DFT results

Calculations on Si_Hf-Ti_Hf in HfO₂ (hafnium oxide) in Pca2₁ (charge -3, spin 3/2, about C1 symmetry, nucleus: Si with 3 O at 1.67 to 1.70 Å, part of the defect, 3.24 Å from the atom with the most spin) with DD-PBE0 on HSE06 geometries (remark: a state with opposed spins is lower; the ground state is unsure; the electron may be partly the host's own) yield an atomic spin population (Voronoi partitioning) of 0.603 electrons.

Calculations on O_C-S_C in 4H-silicon carbide in P6₃mc (4H polytype, charge +1, spin 1/2, on the hexagonal site of C and the hexagonal site of C, about C1 symmetry, nucleus: Si with 3 C at 1.83 to 1.85 Å and 1 S at 2.18 Å, 3.05 Å from the atom with the most spin) with PBEsol on HSE06 geometries (remark: probably depends on the cell's size; sensitive to the k-mesh) yield an atomic spin population (Voronoi partitioning) of 0.055 electrons.